Ti-on-Ni substitutional defect at a CsCl-type NiAl Σ5 (310)[001] symmetric tilt CSL boundary, segregant areal density 1.29 nm^-2 by PBEsol (remark: the functionals differ on the solute's moment) → magnetic moment of the Ti solute 0.00 μ_B